Calculations on Zr7Se12 [P-31m] with r²SCAN yield a ratio of the second-greatest to the greatest of the three principal plasma energies of 1, a share of sunlight that a flat surface absorbs of 65 %, a transmittance of daylight through a film 10 nm thick of 38 %, a plasmonic quality −ε1/ε2 at 633 nm of 0.00, a reflectance at 633 nm of 31 % and a contrast of the reflectance between polarisations at 633 nm of 9 points.
Calculations on the Ge1 Mo2 Ti1(210) surface [Fm-3m] with GGA-PBEsol yield a surface energy of 1.82 J/m².
Calculations on Au4 Ti1 [I4/m] with r²SCAN yield a calculated band gap of 0.00 eV.
Calculations on Ag1 In2 Li1 Te4 [I-42m] with r²SCAN yield a shear modulus of 13 GPa and a Young's modulus of 35 GPa.
With r2SCAN with independent particles and HSE06's gap, we obtain for Mg2 O8 Ti3 [Pmn2₁] (gap: HSE06, wavelength: 589, thickness: 500) a spread of the onset of absorption between polarisations of 0.18 eV, an absorption coefficient at 589 nm of 0.00 per μm, a limiting solar efficiency of a film 500 nm thick of 0.0 %, an electronic permittivity by independent particles of 4.33 and a Abbe number of 26.2.
With GGA-PBEsol, we obtain for B1 Ta1 W1 [Ima2] a formation energy of -0.47 eV per atom.
Calculations on the (103) surface of Mg2HfIr2Au [P4/mmm] with GGA-PBEsol yield a work function of 4.31 eV.
With Boltzmann transport with scattering in proportion to the density of states (r2SCAN's bands fitted to HSE06's, with spin-orbit coupling), we obtain for In1 Sc1 Se2 [R-3m] (temperature: 600, bands: hse06, doping: 19) a Seebeck coefficient with 10¹⁹ electrons per cm³ at 600 K, with scattering in proportion to the density of states of -244 μV/K and a Seebeck coefficient with 10¹⁹ holes per cm³ at 600 K, with scattering in proportion to the density of states of 164 μV/K.